We ran DFT-r2SCAN on LaB8 (P6/mmm) and found that its enthalpy of formation is 0.51 eV/atom.
We ran DFT (LDA) on the Cu₂NiRh (100) surface (I4̄m2) (3.6 Å film) (remark: doubtful) and found that its work function is 5.15 eV.
We ran DFT-r2SCAN on the Ag₃BaSb₂ (110) surface (C2/m) (8.8 Å film) and found that its work function is 3.45 eV.
When a neutral Sn vacancy (V_Sn) (site 1 of 3) in Cu₃Sn₄Sr₂Zn (P4̄m2) (30-atom cell, from the pure elements) is calculated with DFT-PBEsol, the formation energy E_f is 1.48 eV.
We ran DFT-HSE06 on Ga7BAs4Sb4 (P1) and found that its calculated largest energy gap near the Fermi level is 0.586 eV and its calculated energy gap between occupied and unoccupied states is 0.586 eV.
We ran DFT-PBEsol on a substitutional Cd impurity at the Ir site (Cd_Ir) (site 1 of 2) in FeIr₃ (P4/mmm) (1 in 24) and found that its average DOS within approximately ±0.4 eV of the Fermi level is 1.053 states/eV per atom, its total spin moment ms of the cell is 0.001 μB and its largest atomic spin magnetic moment is 2.438 μB.
We ran DFT-r2SCAN on the η-AuSn₄ (001) surface (Ccce) (6.5 Å film) and found that its work function is 4.15 eV.
When neutral antisite Pt on the Sn sublattice (Pt_Sn) in CoPt₉Sn₂ (P4/mmm) (24-atom cell) is calculated with r2SCAN+rVV10 (remark: not the ground state), the average DOS within approximately ±0.4 eV of the Fermi level is 0.797 states/eV per atom, the spin polarization P close to the Fermi level is -3.36 % and the largest atomic spin magnetic moment is 2.426 μB.
When the (110) surface of Nb2CrRu (P4/mmm) (6.6 Å film) is calculated with DFT-r2SCAN, the average nearest-neighbour interatomic distance is 2.648 angstrom, the z_max − z_min of the slab's atomic positions is 4.542 angstrom and the smallest interatomic separation is 2.571 angstrom.
We ran SevenNet-0 (machine-learned potential) on the PdPtSe₂Te₂ (010) surface (Pc) (19.6 Å film) and found that its E_surf is 0.10 J/m².
When Sn substituting for Al (site 1 of 5) in In2Al5As6Sb (Cm) (1 in 10) is calculated with DFT-HSE06, the calculated largest energy gap near the Fermi level is 1.014 eV and the calculated energy gap between occupied and unoccupied states is 0.000 eV.
When the GeNi₃Si₂ (001) surface (P2₁/m) (7.9 Å film) is calculated with DFT-HSE06 (remark: doubtful: it includes the strain energy of another functional's geometry), the E_surf is 1.90 J/m².